cleavage of the SiCl2–I bond in gas-phase SiCl2I / r2SCAN-D4//ωB97X-D3(BJ) (remark: not checked against measurements) / BDE(0 K): 1.70 eV
gas-phase dissociation MoCp(CO)(NO) → MoCp(NO) + CO / r2SCAN-D4//ωB97X-D3(BJ) (remark: not checked against measurements; the double hybrid and the other functionals disagree; a ground state's spin is unsure) / BDE(0 K): 2.34 eV